With BEEF-vdW on rev-vdW-DF2 geometries, we obtain for an ordered monolayer of the thiol C18H38S (R-SH → RS* + H*, R = octadecyl, H* on a surface anion) on bare monoclinic HfO2(-111) (4.58 molecules per nm², 2 per cell) (remark: this kind of calculation missed its lab check; such changes were mostly too negative; protons moved, so the layer isn't quite the equation's product) a change in work function on coating (the step in the vacuum level, with no band bending) of -0.60 eV.
With r2SCAN meta-GGA, we obtain for an O atom (of a hydroxyl; neighbours Zn at 2.00 Å (which has 4 O), Zn at 2.07 Å (4 O), In at 2.22 Å (5 O); H at 0.983 Å; 0.98 Å from the defect) at an O vacancy holding two H (charge +2; as one H on metal and a hydroxyl; the missing O was bonded to 1 In and 3 Zn; nearest metals Zn at 1.9 Å, Zn at 2.2 Å, In at 2.3 Å, Zn at 2.8 Å and Zn at 3.1 Å) in amorphous oxide of In and Zn in the atomic ratio 1:5 (remark: not checked against measurements; a learned potential made the glass; without the cell's charged background, about 0.2 eV higher per unit of positive charge; with the core hole its sign may differ) an initial-state O 1s binding-energy shift (relative to its element's mean in the defect-free film) of 1.39 eV and an initial-state O 1s binding-energy shift (relative to the same atom without the defect) of 1.38 eV.